First-principles data

- delafossite PdCoO$_2$ (R$\bar{3}$m), Ca dopant on a Pd site, 1 out of 7: PBEsol density of states within about 0.4 eV of the Fermi energy 0.389 states/eV per atom
- PtS (P42/m), Ge substituting for S, 1 in 16: r2SCAN+rVV10+SOC ΔE$_{sub}$ 1.93 eV
- EuTiO3Cl (C2/m), (110) surface, 10.7 Å film: PBEsol density of states within about 0.2 eV of the Fermi energy 1.256 states/eV per atom, spin polarisation near the Fermi level 100 %, largest atomic spin magnetic moment 6.058 Bohr magnetons
- monoclinic CdPb4SSeTe3 (Cm): PET-OMat-S (machine-learned potential) volume per atom 31.3 Å^3/atom
- NbVMoSi (Ama2): HSE06 volume per atom 14.5 Å^3/atom
- (100)-oriented Cd$_2$Hg$_2$ZnSe$_5$ surface (I$\bar{4}$m2), 6.4-Å-thick slab: HSE06 IP 5.74 eV
- SrAuAs (I4$_1$md): r2SCAN volume per atom 25.1 Å^3/atom
- AuIn2 (Fm-3m), Ti substituting for Au, 1 in 8: r2SCAN length of lattice vector a 6.580 Å, average nearest-neighbor distance at the 8-coordinate dopant site 2.833 Å, lattice volume change on a per-atom basis 0.295 %
- Ba2SrS3, (100) film, about 11 Å thick ({110} on the underlying cubic axes), with Ra for the outermost Ba: HSE06 EA 1.49 eV
- SrLa$_2$InN (P4/mmm), neutral N vacancy defect, vs. pure elements, 30 atoms/cell: HSE06 (remark: doubtful: it includes the strain energy of another functional's geometry) formation enthalpy 3.04 eV
- InGa2Al2N5 (I4mm), neutral In vacancy, 50-atom cell: r2SCAN computed largest energy gap near the Fermi level 1.171 eV, computed HOMO-LUMO energy gap ΔE$_{HL}$ 0.000 eV
- ScRh$_6$As$_4$ (P$\bar{6}$m2), neutral As vacancy defect (9-fold site), 33-atom simulation cell: r2SCAN (remark: doubtful: the average over energy may be far from the value at the Fermi level itself, and can even change the other way) density of states within about 0.4 eV of the Fermi energy 0.505 states/eV per atom
- Ti$_5$NbC$_2$N$_4$ (P3m1), neutral N vacancy defect (site 1 of 4), vs. pure elements, 48 atoms/cell: r2SCAN+D3(BJ)-ATM formation enthalpy 2.38 eV
- Pt$_2$Ni$_3$ (I4/mmm), Ga dopant on a Pt site, 1 out of 10: HSE06 (remark: doubtful: the cells may be in different spin or electronic states, so their differences needn't come from the stated change) ΔE$_{sub}$ -1.98 eV
- beta-Cr$_2$N (P$\bar{3}$1m), Cu dopant on a Cr site, 1 out of 18: AM05 density of states within about 0.4 eV of the Fermi energy 1.021 states/eV per atom
- FePt$_3$ (I4/mmm): OFR2 density of states within about 0.2 eV of the Fermi energy 1.000 states/eV per atom, average electron speed at the Fermi level 2.798 10⁵ m/s, spin polarisation near the Fermi level -3.10 %, largest atomic spin magnetic moment 3.243 Bohr magnetons [measured: FePt3 (Cu3Au type, Pm-3m): ordered moment 3.3 μB (for Fe, 0 K, saturation moment)]
- Ti$_6$Pt$_7$Al$_{16}$ (Fm$\bar{3}$m), Pd dopant on a Pt site (site 1 of 2), 1 out of 7: HSE06 density of states within about 0.4 eV of the Fermi energy 0.231 states/eV per atom
- Hg2Zn2S2TeSe (Cm): N12 volume per atom 25.2 Å^3/atom
- ZnAg5Nb2S8 (P1), close pair: LDA (remark: doubtful: it includes the strain energy of another functional's geometry) pairwise interaction energy ΔE$_{int}$ (positive = repulsive) 0.162 eV
- (010)-oriented SrPt$_2$SnAs surface (P2$_1$/m), 4.5-Å-thick slab: PBEsol density of states within about 0.2 eV of the Fermi energy 0.408 states/eV per atom
- KTaO$_3$ (C2/c), neutral Ta vacancy defect (6-fold site), 40-atom simulation cell: PBEsol total magnetic moment per cell 1 Bohr magnetons, largest atomic spin magnetic moment 0.176 Bohr magnetons
- (010)-oriented Mg$_2$B surface (C2/m), 9.4-Å-thick slab: PBEsol (remark: doubtful) density of states within about 0.2 eV of the Fermi energy 0.349 states/eV per atom
- (010)-oriented CsNa$_2$H$_3$ surface (Immm), 9.5-Å-thick slab: BLYP+SOC (remark: doubtful: it includes the strain energy of another functional's geometry) surface energy per unit area 0.14 J/m2
- Co$_5$Pd$_4$Ni$_3$ (Cm): r2SCAN density of states within about 0.4 eV of the Fermi energy 0.953 states/eV per atom, spin polarisation near the Fermi level -72.68 %, largest atomic spin magnetic moment 2.078 Bohr magnetons